First-principles data

1. Y5TiN6 in C2/m, (010) surface, 15.1 Å film: r²SCAN γ_surf 2.0 J/m^2
2. Co in Fm-3m, (111) surface, 6.0 Å film: GGA-PBEsol γ_surf 2.5 J/m^2; vs lab value: Co (Fm-3m): mean surface energy 2.282 J/m² (high temperature, near melting point)
3. Ag3CsSe2 (100) surface in #12, 7.6 Å thick film: GGA-PBEsol γ_surf 0.4 J/m^2
4. AlPt5 (110) surface in #123, 9.8 Å thick film: HSE (remark: doubtful: it includes the strain energy of another functional's geometry) γ_surf 1.8 J/m^2
5. AlPt4Sc2Si (010) surface in #38, 8.8 Å thick film: mBEEF (remark: doubtful: it includes the strain energy of another functional's geometry) γ_surf 1.9 J/m^2
6. Al3Ga8 (100) surface in #12, 8.5 Å thick film: HSE (remark: doubtful: it includes the strain energy of another functional's geometry) γ_surf 0.6 J/m^2
7. OsK2RbO4 (100) surface in #119, 15.8 Å thick film: WC (remark: doubtful: it includes the strain energy of another functional's geometry) γ_surf 0.5 J/m^2
8. hcp Ba (10-10) surface in #194, 11.3 Å thick film: GGA-PBEsol γ_surf 0.4 J/m^2
9. Mo2WO6 (001) surface in #136, 16.2 Å thick film: r²SCAN γ_surf 1.2 J/m^2
10. AlGa4PSb4 (11-20) surface in #160, 6.4 Å thick film: PET-OMAD-S (machine-learned potential) γ_surf 0.5 J/m^2
11. AuAgK2S2 (010) surface in #12, 6.3 Å thick film: PET-MAD-S 1.6 (machine-learned potential) γ_surf 0.2 J/m^2
12. FeNbGe (100) surface in #62, 12.5 Å thick film: vdW-DF (remark: doubtful: it includes the strain energy of another functional's geometry) γ_surf 2.3 J/m^2
13. Ir5MoTi4 (110) surface in #123, 8.1 Å thick film: GGA-PBEsol γ_surf 2.7 J/m^2
14. Hf3N4 (001) surface in #12, 16.2 Å thick film: HSEsol (remark: doubtful: it includes the strain energy of another functional's geometry) γ_surf 1.5 J/m^2
15. Ag2SnSe3 in Fdd2, (010) surface, 6.4 Å film: r²SCAN (remark: doubtful: it includes the strain energy of another functional's geometry) γ_surf 0.3 J/m^2
16. AuRhZr (100) surface in #107, 8.5 Å thick film: GGA-PBEsol γ_surf 2.1 J/m^2